| compound | space group | case | theory | surface energy [J/m²] |
|---|---|---|---|---|
| (0001) Fe₆ErGe₆ surface | No. 191 | - | r2SCAN meta-GGA | 1.4 |
| (101̄3) GaNbNi₂ surface | No. 194 | - | r2SCAN meta-GGA | 2.4 |
| (021) PdMnSb₆ surface | No. 12 | - | r2SCAN meta-GGA | 0.6 |
| (111) pyrochlore gadolinium zirconate surface | - | - | r2SCAN meta-GGA | 1.1 |
| keithconnite (Pd₂₀Te₇) | - | (011̄2) slab | r2SCAN meta-GGA | 0.8 |
| (101̄0) Hf₃YN₄ surface | No. 194 | - | r2SCAN meta-GGA | 2.0 |
| (001) BeHg₃S₄ surface | No. 121 | - | r²SCAN+rVV10 | 0.4 |
| (011̄2) Mo₆NaSe₈ surface | No. 148 | - | r2SCAN meta-GGA | 0.4 |